First-principles data

InAlO2 in R-3m, holes; HSE06 + SOC; Seebeck coefficient (1e+18 cm⁻³ doping, 900 K): 112 μV K⁻¹; Seebeck coefficient (1e+19 cm⁻³ doping, 900 K): 187 μV K⁻¹; Seebeck coefficient (1e+20 cm⁻³ doping, 900 K): 92 μV K⁻¹
Lu₃TaO₇ in C222₁, n-type conduction; HSE06 + SOC; Seebeck coefficient (1e+18 cm⁻³ doping, 900 K): -770 μV K⁻¹; Seebeck coefficient (1e+19 cm⁻³ doping, 900 K): -572 μV K⁻¹; Seebeck coefficient (1e+20 cm⁻³ doping, 900 K): -375 μV K⁻¹; Seebeck coefficient (1e+21 cm⁻³ doping, 900 K): -184 μV K⁻¹
Y₂CrO₆ in C2/c, n-type conduction; HSE06 + SOC; Seebeck coefficient (1e+18 cm⁻³ doping, 900 K): -846 μV K⁻¹; Seebeck coefficient (1e+19 cm⁻³ doping, 900 K): -647 μV K⁻¹; Seebeck coefficient (1e+20 cm⁻³ doping, 900 K): -449 μV K⁻¹; Seebeck coefficient (1e+21 cm⁻³ doping, 900 K): -254 μV K⁻¹
β-selenium dioxide, n-type conduction; HSE06 + SOC; Seebeck coefficient (1e+18 cm⁻³ doping, 900 K): -772 μV K⁻¹; Seebeck coefficient (1e+19 cm⁻³ doping, 900 K): -574 μV K⁻¹; Seebeck coefficient (1e+20 cm⁻³ doping, 900 K): -376 μV K⁻¹; Seebeck coefficient (1e+21 cm⁻³ doping, 900 K): -190 μV K⁻¹
tetragonal thallium monosulfide in I4/mcm, n-type conduction; r²SCAN + SOC (remark: The undoped crystal's own electrons and holes change the coefficient by 10 μV/K or more up to 10¹⁸ per cm³ at 600 K and up to 10¹⁹ at 900 K, and the second set's often at heavier doping and lower temperature too. Those values hang on the gap, and on giving electrons and holes the same relaxation time. r2SCAN usually makes a gap too narrow. HSE06 gives these bands a gap of 1.04 eV); Seebeck coefficient (1e+18 cm⁻³ doping, 900 K): -246 μV K⁻¹; Seebeck coefficient (1e+19 cm⁻³ doping, 900 K): -414 μV K⁻¹; Seebeck coefficient (1e+20 cm⁻³ doping, 900 K): -251 μV K⁻¹; Seebeck coefficient (1e+21 cm⁻³ doping, 900 K): -103 μV K⁻¹
AgBiO₂ in P2₁/m, hole transport; r²SCAN + SOC; Seebeck coefficient (1e+18 cm⁻³ doping, 900 K): 788 μV K⁻¹; Seebeck coefficient (1e+19 cm⁻³ doping, 900 K): 592 μV K⁻¹; Seebeck coefficient (1e+20 cm⁻³ doping, 900 K): 395 μV K⁻¹; Seebeck coefficient (1e+21 cm⁻³ doping, 900 K): 204 μV K⁻¹
Cu2GaAlTe4 in I-4, holes; r²SCAN + SOC (remark: The undoped crystal's own electrons and holes change the coefficient by 10 μV/K or more up to 10¹⁸ per cm³ at 900 K, and the second set's often at heavier doping and lower temperature too. Those values hang on the gap, and on giving electrons and holes the same relaxation time. r2SCAN usually makes a gap too narrow. HSE06 gives these bands a gap of 1.39 eV); Seebeck coefficient (1e+18 cm⁻³ doping, 900 K): 444 μV K⁻¹; Seebeck coefficient (1e+19 cm⁻³ doping, 900 K): 422 μV K⁻¹; Seebeck coefficient (1e+20 cm⁻³ doping, 900 K): 238 μV K⁻¹; Seebeck coefficient (1e+21 cm⁻³ doping, 900 K): 104 μV K⁻¹
C₁₂H₈FeN₁₀ in C2/m, hole transport; HSE06 + SOC; Seebeck coefficient (1e+18 cm⁻³ doping, 900 K): 779 μV K⁻¹; Seebeck coefficient (1e+19 cm⁻³ doping, 900 K): 581 μV K⁻¹; Seebeck coefficient (1e+20 cm⁻³ doping, 900 K): 381 μV K⁻¹; Seebeck coefficient (1e+21 cm⁻³ doping, 900 K): 175 μV K⁻¹
CaCu₂F₈ in I422, hole transport; r²SCAN + SOC (remark: The undoped crystal's own electrons and holes change the coefficient by 10 μV/K or more up to 10¹⁸ per cm³ at 900 K, and the second set's often at heavier doping and lower temperature too. Those values hang on the gap, and on giving electrons and holes the same relaxation time. r2SCAN usually makes a gap too narrow. HSE06 gives these bands a gap of 3.84 eV; The holes are so heavy that they may hop rather than move in bands, which the calculation assumes); Seebeck coefficient (1e+18 cm⁻³ doping, 900 K): 862 μV K⁻¹; Seebeck coefficient (1e+19 cm⁻³ doping, 900 K): 686 μV K⁻¹; Seebeck coefficient (1e+20 cm⁻³ doping, 900 K): 488 μV K⁻¹; Seebeck coefficient (1e+21 cm⁻³ doping, 900 K): 288 μV K⁻¹
α-gallium(III) oxide in R-3c, hole transport; r²SCAN + SOC; Seebeck coefficient (1e+18 cm⁻³ doping, 900 K): 881 μV K⁻¹; Seebeck coefficient (1e+19 cm⁻³ doping, 900 K): 683 μV K⁻¹; Seebeck coefficient (1e+20 cm⁻³ doping, 900 K): 485 μV K⁻¹; Seebeck coefficient (1e+21 cm⁻³ doping, 900 K): 290 μV K⁻¹
ordered Ba₀.₂Ca₀.₈Te in C2/m, n-type conduction; r²SCAN + SOC; Seebeck coefficient (1e+18 cm⁻³ doping, 900 K): -630 μV K⁻¹; Seebeck coefficient (1e+19 cm⁻³ doping, 900 K): -433 μV K⁻¹; Seebeck coefficient (1e+20 cm⁻³ doping, 900 K): -239 μV K⁻¹; Seebeck coefficient (1e+21 cm⁻³ doping, 900 K): -75 μV K⁻¹
CsAlSiO₄ in Pna2₁, hole transport; r²SCAN + SOC; Seebeck coefficient (1e+18 cm⁻³ doping, 900 K): 835 μV K⁻¹; Seebeck coefficient (1e+19 cm⁻³ doping, 900 K): 637 μV K⁻¹; Seebeck coefficient (1e+20 cm⁻³ doping, 900 K): 438 μV K⁻¹; Seebeck coefficient (1e+21 cm⁻³ doping, 900 K): 240 μV K⁻¹